The (110) surface of thortveitite-type In2Ge2O7 (C2/m) (5.3 Å film) was studied in HSE, where its ionization potential (IP) equals 8.66 eV.

Experiment gives GaN (P63mc) an ionisation energy of 7.5 eV (p-type; sum of electron affinity and band gap). Within PBEsol+D3, the β-GaN (110) surface (thickness t = 9.5 Å) is found to have an ionization potential (IP) of 5.74 eV.

The (11-20) surface of gallium aluminum oxide GaAl3O6 (R-3) (thickness t = 4.9 Å) was studied in r²SCAN, where its ionization potential (IP) equals 7.66 eV.

Within GGA-PBEsol, the (11-20) surface of GaAl2As3 (P3m1) (10.0 Å film) is found to have an ionization potential (IP) of 5.21 eV.

A freestanding sheet of Al2SeS (R3m) (layer number N = 1) was studied in HSE06@PBE (remark: doubtful), where its ionization potential (IP) equals 6.53 eV.

the γ-CuBr (110) surface (F-43m) (thickness t = 11.9 Å) was studied in GGA-PBEsol, where its ionization potential (IP) equals 5.28 eV.

A freestanding sheet of BiSbTe3 was studied in PW91, where its ionization potential (IP) equals 5.27 eV.

Within PBE+rVV10L, the point defect Vac_Te⁰ (site 1 of 4) in a sheet of BiSb3Se2Te4 (supercell of 20 atoms) (remark: doubtful) is found to have an ionization potential (IP) of 4.68 eV.

The (010) surface of gallium aluminum phosphide GaAlP2 (Pmc21) (thickness t = 20.2 Å) was studied in HSE06@PBE, where its ionization potential (IP) equals 5.90 eV.

Within PBE0@PBE, the (10-10) surface of PbCa2F6 (P-3m1) (6.8 Å film) is found to have an ionization potential (IP) of 8.29 eV.

Measurements on BiSI (Pnma) find an ionisation energy of 6.1 eV (approximate, BiOI contamination on sample surface). The (010) surface of demicheleite-(I) (BiSI) (thickness t = 6.2 Å) was studied in HSE06@PBE, where its ionization potential (IP) equals 6.02 eV.

A freestanding sheet of SnGeSe2 (P21/m) (number of layers: 2) was studied in HSE06@PBE, where its ionization potential (IP) equals 4.94 eV.

Within HSE06@PBE, a freestanding sheet of GeS2 (P42/nmc) (number of layers: 3) is found to have an ionization potential (IP) of 6.34 eV.

A freestanding sheet of HfPtSSe3 (Cm) (number of layers: 4) was studied in HSEsol (remark: doubtful), where its ionization potential (IP) equals 5.66 eV.

Within rSCAN, the (110) surface of GaAlN2 (P4/mmm) (8.3 Å film) is found to have an ionization potential (IP) of 4.53 eV.

the Si (001) surface (H-capped slab of thickness 4.1 Å) was studied in HSE06@PBE, where its ionization potential (IP) equals 6.13 eV.

the 2H-SiGe (11-20) surface (H-capped slab of thickness 7.8 Å) was studied in LDA, where its ionization potential (IP) equals 4.91 eV.

Within GGA-PBEsol, the (11-20) surface of yttrium scandium indium nitride YScInN3 (P3m1) (thickness t = 5.0 Å) is found to have an ionization potential (IP) of 3.62 eV.

Within TPSS, the (110) surface of sodium platinum hydride Na2PtH6 (Fm-3m) (thickness t = 5.1 Å) is found to have an ionization potential (IP) of 6.32 eV.

Within PBE0@PBE, the (101) surface of hafnium tin oxide HfSnO4 (I41/amd) (thickness t = 9.7 Å) is found to have an ionization potential (IP) of 8.08 eV.

The (110) surface of titanium tin sulfide TiSnS4 (Imma) (thickness t = 10.0 Å) was studied in GGA-PBEsol, where its ionization potential (IP) equals 6.20 eV.

Within GGA-PBEsol, the (100) surface of ZrO2 (Pca21) (7.9 Å film) is found to have an ionization potential (IP) of 7.34 eV.

Within WC, a freestanding sheet of molybdenum sulfide MoS2 is found to have an ionization potential (IP) of 5.95 eV.

A freestanding sheet of indium gallium telluride InGaTe2 (Pm) (number of layers: 2) was studied in PBE+D3(BJ) (remark: doubtful), where its ionization potential (IP) equals 4.95 eV.